compound  symmetry  theory  cell volume per atom [Å³/atom]
V2CP MAX phase  P63/mmc  r2SCAN meta-GGA  11.0
trigonal Ru3AgNi2  P3m1, no. 156  DFT (PBEsol)  13.1